Calculated properties

Calculations on Mg4ZnCdO6 (C2/m) with DFT (LDA) yield an energy of mixing from Mg2CdO3 and Mg2ZnO3 in the P-3m1 structure of 20.30 meV/atom.